β-Si3N4 (space group P6_3/m), nitrogen monovacancy adjacent to a silicon-on-nitrogen antisite defect, charge -2, on the N site with 3 Si at 1.73 to 1.74 Å, atom: N with 3 Si at 1.66 to 1.82 Å, 2.8 Å from the defect by DFT (r2SCAN) -> Bader charge of N (ground state) -2.31 e, change in the Bader charge of N (from the perfect crystal) 0.00 e